With PBEsol on rescaled r2SCAN geometries, we obtain for vacancy-trapped phosphorus in copper (Cu) [#225] (equilibrium vacancies, 1 bar P2, compound formation excluded) (remark: not checked against measurements; beyond the dilute limit, so only a formal value) a log10 of the solubility in P atoms per host atom (100 °C) of 11.5, a log10 of the solubility in P atoms per host atom (400 °C) of 4.6 and a log10 of the solubility in P atoms per host atom (800 °C) of 1.5.

With r2SCAN, we obtain for a P interstitial (P(i)) in IrAl [#221] (in equilibrium with P2 at 1 bar, compound phases excluded) (remark: not checked against measurements; the real crystal is probably full of vacancies, unlike this ideal one; the small cell strains the interstitial, raising its energy) a log10 of the solubility in P atoms per host atom (100 °C) of -86.1, a log10 of the solubility in P atoms per host atom (400 °C) of -49.7 and a log10 of the solubility in P atoms per host atom (800 °C) of -32.7.

With r2SCAN+rVV10 on rescaled r2SCAN geometries, we obtain for P trapped at a vacancy in Ir [Fm-3m] (vacancies in equilibrium, under 1 bar of P2, if no compound forms) (remark: not checked against measurements) a log10 of the solubility in P atoms per host atom (100 °C) of -5.4, a log10 of the solubility in P atoms per host atom (400 °C) of -4.3 and a log10 of the solubility in P atoms per host atom (800 °C) of -3.7.

With PBEsol on rescaled r2SCAN geometries, we obtain for a P interstitial (P(i)) in nickel monosilicide (NiSi) [#62] (P_Ni plus the kicked-out Ni atom, p_P2 = 1 bar, competing compounds not considered) (remark: not checked against measurements) a log10 of the solubility in P atoms per host atom (100 °C) of -25.2, a log10 of the solubility in P atoms per host atom (400 °C) of -16.2 and a log10 of the solubility in P atoms per host atom (800 °C) of -12.0.